Calculated properties

| Crystal | Case | Functional | Remark | Result |
|---|---|---|---|---|
| amorphous InGaZnO4 of low density (5.53 g/cm³) | O atom (bonded to 1 In and 3 Zn; 2.81 Å from the defect) at interstitial H (charge -1; as a hydroxyl; nearest metals Zn at 2.3 Å, Zn at 2.4 Å, Ga at 3.0 Å, In at 3.0 Å and Zn at 3.0 Å) | r²SCAN | such values missed their lab check; a learned potential made the glass; metals trap two of the electrons, and in HSE06 such forms are almost never as stable as charge +1; includes a lasting rearrangement of the glass; the sign means little, as η is near 1 | oxygen-17 quadrupolar coupling C_Q 3.56 MHz; asymmetry parameter η of the electric field gradient tensor 0.90 |
| low quartz (silicon(IV) oxide) | complex of C incorporated on the Si sublattice and C incorporated on the O sublattice (C_Si–C_O), charge -1, spin 1/2, about C1 symmetry, nucleus: O with 1 C at 1.42 Å and 1 Si at 1.61 Å, 2.41 Å from the atom with the most spin | HSE | this charge is never the stable one | integrated p spin density inside the atomic PAW sphere 0.011 electrons |